Al2 Ga1 In2 N5 [R3m] by PET-OMat-S (machine-learned potential) (remark: without LO-TO splitting) => highest phonon wavenumber at q = 0 (without LO–TO splitting) 789 cm^-1